Calculated properties

the Mn-Ir compound Mn5Ir (space group Amm2, #38) was studied in r²SCAN-L (remark: doubtful: it includes the strain energy of another functional's geometry), where its formation energy equals 0.05 eV/atom.
Within PBEsol, indium titanium nickel selenide (InTi4NiSe8) (space group F-43m, #216) is found to have a formation energy of -0.95 eV/atom.
VTiTaB3 (space group Imm2) was studied in MS2 (remark: doubtful: it includes the strain energy of another functional's geometry), where its formation energy equals -0.45 eV/atom.
Within r2SCAN, Zn5BeSe2Te4 (space group P3m1, #156) is found to have a formation energy of -0.61 eV/atom.
scandium indium oxide (ScInO3) (space group P63/mmc, #194) was studied in LDA, where its formation energy equals -2.80 eV/atom.
Within HSE06, IrCuLa2As2O2 (space group P-4m2, #115) (remark: doubtful: it includes the strain energy of another functional's geometry) is found to have a formation energy of -1.93 eV/atom.
Within LAK, gallium aluminum nitride (GaAlN2) (space group P3m1, #156) (P3m1 order with 38% unlike pairs) (remark: doubtful: it includes the strain energy of another functional's geometry) is found to have a formation energy of -1.14 eV/atom.
Within optB86b-vdW, the Ta-W-Mo compound Ta6W5Mo (space group Immm, #71) (remark: doubtful: it includes the strain energy of another functional's geometry) is found to have a formation energy of -0.12 eV/atom.
the Ba-Cu-In compound Ba2Cu6In (space group P-3m1, #164) was studied in r2SCAN, where its formation energy equals 0.07 eV/atom.
Within PBEsol, the Mn-Pd-Pt-Ni compound MnPd3PtNi3 (space group P-4m2, #115) (remark: doubtful) is found to have a formation energy of -0.04 eV/atom.
Within HSE06, HgPbSSe (space group P2/m, #10) (remark: doubtful: it includes the strain energy of another functional's geometry) is found to have a formation energy of -0.27 eV/atom.
Within r2SCAN, CdGeTe2 (space group P4/mmm, #123) is found to have a formation energy of -0.20 eV/atom.
Hg4PbSSe4 (space group R3m, #160) was studied in HSE06 (remark: doubtful: it includes the strain energy of another functional's geometry), where its formation energy equals -0.17 eV/atom.
the Mn-Fe-Ni compound Mn5Fe2Ni7 (space group P4/mmm, #123) was studied in r2SCAN, where its formation energy equals -0.21 eV/atom.
the Ta-Al compound TaAl2 (space group Pnma, #62) was studied in HSE06, where its formation energy equals -0.34 eV/atom.
Within PBEsol, the Zn-Sc-Pd-Ni compound ZnScPdNi (space group F-43m, #216) is found to have a formation energy of -0.57 eV/atom.
HgPbSe (space group P4/nmm) was studied in LDA (remark: doubtful: it includes the strain energy of another functional's geometry), where its formation energy equals -0.30 eV/atom.
the Ag-Au-Pd compound Ag4Au5Pd (space group P2/m, #10) was studied in r²SCAN+rVV10, where its formation energy equals -0.09 eV/atom.
the Ni-Mn-Fe compound Ni6Mn5Fe (space group C2/m, #12) was studied in BEEF-vdW (remark: doubtful: it includes the strain energy of another functional's geometry), where its formation energy equals 0.05 eV/atom.
Mg3CdSe2Te2 (space group R3m, #160) was studied in r2SCAN, where its formation energy equals -1.08 eV/atom.
Within PET-OMAD-S (machine-learned potential), the Sc-Pt-Sn compound ScPt5Sn2 (space group I4/mmm, #139) is found to have a formation energy of -0.59 eV/atom.
RaCaScBiO6 (space group F-43m) was studied in PBEsol, where its formation energy equals -2.41 eV/atom.
Within MACE-MPA-0 (machine-learned potential), Au2ZnO4 (space group I41/a) is found to have a formation energy of -0.53 eV/atom.
Within PBEsol+D3, InGa5P4Sb2 (space group P3m1, #156) is found to have a formation energy of -0.21 eV/atom.